1. Ir8Ni3 (space group C2/m), at 7.5 GPa: r²SCAN maximum first-shell bond length around iridium 2.704 Å, volume strain ε_V -2.095 %
2. CoSb2-type IrN₂, uniaxially strained by -0.5% along [010]: HSE maximum first-shell bond length around iridium 2.100 Å, avg. transverse strain ε_T 0.068 %
3. Zr2MnIr2CuAl2 (space group Fmm2), +0.75% biaxial strain in the (100) plane: r²SCAN maximum first-shell bond length around iridium 3.208 Å, strain perpendicular to the (100) plane -0.622 %
4. MnP-type IrSi, +0.5% isotropic strain within the (001) plane: r²SCAN maximum first-shell bond length around iridium 2.565 Å, strain perpendicular to the (001) plane -0.417 %
5. monoclinic AuIrS₄ (space group P2/m), +0.75% isotropic strain within the (001) plane: HSE maximum first-shell bond length around iridium 2.376 Å, strain perpendicular to the (001) plane -0.239 %
6. NiIr5 (space group Cmmm): r²SCAN maximum first-shell bond length around iridium 2.742 Å
7. orthorhombic Hf₂Ir₃Ni₃ (space group Pmmm): r²SCAN maximum first-shell bond length around iridium 2.730 Å
8. orthorhombic As₆Ba₃Ir₃NiRu₂ (space group F222), -1.2% isotropic strain within the (100) plane: r²SCAN maximum first-shell bond length around iridium 2.443 Å, strain perpendicular to the (100) plane 0.892 %
9. orthorhombic Co₆IrNi₅ (space group Cmmm), uniaxially strained by +4.5% along [001]: r²SCAN maximum first-shell bond length around iridium 2.635 Å, avg. transverse strain ε_T -1.320 %
10. monoclinic Ir₂NiSe₄ (space group C2/m), uniaxially strained by -1.6% along [001]: r²SCAN maximum first-shell bond length around iridium 2.797 Å
11. IrCuAl2 (space group Cmme): r²SCAN maximum first-shell bond length around iridium 3.156 Å
12. orthorhombic BaIr₂Tl₅ (space group Immm), external pressure of 4.5 GPa: r²SCAN maximum first-shell bond length around iridium 2.872 Å, volume strain ε_V -6.827 %